Simulation summary

Compound; Space group; System; Method; Result; experiment
WOCl3; P42/mnm; -; DFT-HSE06; computed band gap 1.08 eV; -
monoclinic potassium aluminum hexahydride; P21/c; -; DFT-HSE06; average volume per atom 15.4 A^3/atom; -
orthorhombic Ge1 Se1 Te1; I212121; -; DFT-r2SCAN; net spin moment 0.00 μB/atom; -
Y2Mg3Sb4; P-3m1; -; DFT-r2SCAN; net spin moment 0.00 μB/atom; -
orthorhombic CaBe3O4 (calcium beryllium oxide); C2221; -; DFT-r2SCAN; "mass density 2.96 g/cm^3; E_compound − E_competing phases 86 meV atom⁻¹; atomisation energy per atom 6.06 eV/atom"; -
orthorhombic FeTcO3 (iron technetium oxide); Pnma; -; r2SCAN+U; average volume per atom 10.6 A^3/atom; -
monoclinic NaCuMnS2 (sodium copper manganese sulfide); P2/m; -; DFT-r2SCAN; "mass density 3.62 g/cm^3; E_compound − E_competing phases 58 meV atom⁻¹; atomisation energy per atom 3.73 eV/atom"; -
rhombohedral Na6HgO3 (sodium mercury oxide); R-3m; -; DFT-r2SCAN; net spin moment 0.00 μB/atom; -
PbCdIn2Te4; C2; -; r2SCAN+rVV10; net spin moment 0.00 μB/atom; -
rhombohedral Se1 Ta1 Te1; R3m; -; optB86b-vdW; net spin moment 0.00 μB/atom; -
β-molybdenum monoboride(1 5 0) slab; Cmcm; -; DFT-r2SCAN; specific surface energy 3.03 J/m²; -
tetragonal LiBeP (lithium beryllium phosphide); P4/nmm; -; r2SCAN+rVV10; "mass density 2.01 g/cm^3; atomisation energy per atom 3.68 eV/atom"; density 1.98 g/cm³ (anti-PbFCl type)
SrV2O6; Cmc21; -; DFT-r2SCAN; formation energy per atom -2.81 eV/atom; -
orthorhombic Ca2C (calcium carbide); Pnma; -; DFT-r2SCAN; formation energy per atom 0.27 eV/atom; -
tetragonal Co2 Ge1 Mg4 O8; I4/mmm; transition: Néel; r2SCAN+U fit to orders, Monte Carlo; T_N (fit to magnetic configurations) 208 K; -
Zn3Mn5O12; P1; -; DFT-PBE; "mass density 5.49 g/cm^3; E_compound − E_competing phases 12 meV atom⁻¹; atomisation energy per atom 4.61 eV/atom"; -
trigonal Rb3Gd5O9 (rubidium gadolinium oxide); P3m1; -; DFT-r2SCAN; net spin moment 0.00 μB/atom; -
hexagonal B1 Gd1 Si1; P-6m2; -; DFT-PBE; net spin moment 0.00 μB/atom; -
tetragonal Sr2RhH5 (strontium rhodium hydride); P4/nmm; -; DFT-HSE06; computed direct band gap 1.27 eV; -
LiTiF4; I41md; -; DFT-r2SCAN; "maximum on-site magnetic moment 0.68 μ_B; magnetization 0.00 T; lowest energy among non-FM spin configurations, referenced to FM -92 meV per magnetic atom"; -
rhombohedral NaYTe2 (sodium yttrium telluride); R-3m; -; DFT-HSE06; computed band gap 1.90 eV; -
trigonal Cs2Mo3Se7 (cesium molybdenum selenide); P321; -; the learned potential PET-MAD, at its own relaxed structure and not DFT's; "volume after relaxation with a machine-learning potential only 31.74 A^3/atom; E_form (relaxed and evaluated with an ML potential) -0.885 eV/atom; distance to the convex hull for the structure optimised solely with a machine-learnt potential 45 meV atom⁻¹"; -
tetragonal CrVO5 (chromium vanadium oxide); P4/n; -; constrained RPA (on PBEsol's bands without spin); "U_cRPA (frontier d bands) 2.0 eV; cRPA U/W ratio of the frontier d bands 1.86; ratio of the intersite electron-transfer energy cost to the hopping-induced orbital broadening 2.04"; -
triclinic VReO6 (vanadium rhenium oxide); P1; -; r2SCAN+rVV10; elastic shear modulus 48.1 GPa; -